Calculated properties

formula & symmetry & case & functional & remark & result \\
\hline
Ag & Fm3̄m & La_Ag at the ISF on the (111) plane & r2SCAN (VASP) & this method missed its lab check & change in fault energy per 1% of sites, estimated for a dilute random solid solution -1.1 mJ/m² \\
Cu & Fm-3m & Mo on Cu's site at the intrinsic stacking fault on (111) & r2SCAN meta-GGA & this method missed its lab check & change in fault energy per 1% of sites, estimated for a dilute random solid solution 3.0 mJ/m² \\
Ru & Fm-3m & Pb on Ru's site at the intrinsic stacking fault on (111) & r2SCAN (VASP) & this method missed its lab check; the reference site may not be converged & change in fault energy per 1% of sites, estimated for a dilute random solid solution 47.9 mJ/m² \\
Al & Fm3̄m & Se substituting for Al at the (111) coherent twin boundary & r2SCAN (VASP) & this method missed its lab check; the reference site may not be converged; a lower structure may be missing & change in fault energy per 1% of sites, estimated for a dilute random solid solution -6.2 mJ/m² \\
AlSb & F4̄3m & Ga_Al at the ISF on the (111) plane, charge 0 & r2SCAN (VASP) & not checked against measurements; no larger than its uncertainty & change in the fault energy per 1% of sites (of the Al sites, estimated for a dilute random solution) 0.1 mJ/m² \\
GaAs & F4̄3m & Bi_As at the (111) extrinsic stacking fault, charge 0 & r2SCAN (VASP) & not checked against measurements; no larger than its uncertainty & change in the fault energy per 1% of sites (of the As sites, estimated for a dilute random solution) -0.1 mJ/m² \\
Pt & Fm3̄m & Ta substituting for Pt at the (111) coherent twin boundary & r2SCAN meta-GGA & this method missed its lab check; the reference site may not be converged & change in fault energy per 1% of sites, estimated for a dilute random solid solution -4.3 mJ/m² \\
Au & Fm3̄m & Sb substituting for Au at the (111) coherent twin boundary & r2SCAN (VASP) & this method missed its lab check & change in fault energy per 1% of sites, estimated for a dilute random solid solution -1.7 mJ/m² \\
Rh & Fm3̄m & Ag substituting for Rh at the (111) coherent twin boundary & r2SCAN meta-GGA & this method missed its lab check & change in fault energy per 1% of sites, estimated for a dilute random solid solution -0.9 mJ/m² \\
Zr & P63/mmc & As on Zr's site at the I2 stacking fault on (0001) & r2SCAN meta-GGA & this method missed its lab check & change in fault energy per 1% of sites, estimated for a dilute random solid solution -26.4 mJ/m² \\
Ir & Fm-3m & Sb on Ir's site at the coherent twin boundary on (111) & r2SCAN meta-GGA & this method missed its lab check & change in fault energy per 1% of sites, estimated for a dilute random solid solution -5.4 mJ/m² \\
Ge & P6₃/mmc & substitutional Pb on the Ge site at the I3 (T2) (0001) stacking fault, charge 0 & r2SCAN (VASP) & not checked against measurements; no larger than its uncertainty & change in fault energy per 1% of sites, estimated for a dilute random solid solution 0.2 mJ/m² \\
Hf & P63/mmc & Li on Hf's site at the I2 stacking fault on (0001) & r2SCAN meta-GGA & this method missed its lab check & change in fault energy per 1% of sites, estimated for a dilute random solid solution -7.2 mJ/m² \\
Os & P6₃/mmc & Zr substituting for Os at the I2 intrinsic stacking fault on (0001) & r2SCAN meta-GGA & this method missed its lab check & change in fault energy per 1% of sites, estimated for a dilute random solid solution -32.6 mJ/m² \\
BP & F4̄3m & Al substituting for B at the (111) coherent twin boundary, a rotation twin, charge 0 & r2SCAN (VASP) & not checked against measurements; no larger than its uncertainty & change in the fault energy per 1% of sites (of the B sites, estimated for a dilute random solution) 0.1 mJ/m² \\
Re & P63/mmc & Al on Re's site at the I2 stacking fault on (0001) & r2SCAN meta-GGA & this method missed its lab check; the reference site may not be converged & change in fault energy per 1% of sites, estimated for a dilute random solid solution 4.2 mJ/m² \\